First-principles data

Task: estimate the DFT-LDA result for a sheet of TaMoSe4 (Pm) (2 layers) (remark: doubtful).
Answer: work function 5.92 eV

Q: What does r2SCAN+SOC give for the (001) surface of K3WS4 (I-43m) (7.6 Å film)?
A: The work function is 3.17 eV.

Q: What does HSE06 hybrid DFT give for a (001) film of Au2Cu (about 11 Å thick)?
A: The work function is 4.92 eV.

Q: What does HSE12s give for the (100) face of GaNi3Pt4 (I4/mmm) (t_film = 7.7 Å) (remark: doubtful: the cells may be in different spin or electronic states, so their differences needn't come from the stated change)?
A: The work function is 4.70 eV.

Q: What does DFT (PBEsol) give for the (110) face of Pt4RuW5 (P4/mmm) (t_film = 7.7 Å)?
A: The work function is 4.83 eV.

Task: estimate the HSE06 hybrid DFT result for the (001) surface of Zr2Ti2C3 (C2/m) (15.8 Å film).
Answer: work function 3.39 eV

Q: What does HSE12s give for the (11-20) surface of TiTaW (P3m1) (9.0 Å film)?
A: The work function is 4.80 eV.

Task: estimate the HSE06 hybrid DFT result for a sheet of Ga2S2Te (remark: doubtful).
Answer: work function 5.42 eV